crystal  symmetry  system  method  result
AlTa₅  Cmmm, no. 65  under uniaxial strain of +0.75% in the [010] direction  r²SCAN  density of states within about 0.2 eV of the Fermi level 0.941 states/eV per atom; energy relative to the unstrained cell 0.457 meV/atom; uniaxial stress, positive in tension 1.238 GPa
Bi2RuFeO6  P4/mmm  -  optB86b-vdW+U+SOC  density of states within about 0.2 eV of the Fermi level 0.425 states/eV per atom; largest spin moment on one atom 4.344 μB; largest orbital moment on one atom, in size 0.037 μB
titanium(II) selenide  Pnma, no. 62  under uniaxial strain of +1.6% in the [001] direction  DFT-LDA  calculated band gap 0.00 eV
Y₃P₂  R-3m, no. 166  -  DFT-LDA  density of states within about 0.2 eV of the Fermi level 0.772 states/eV per atom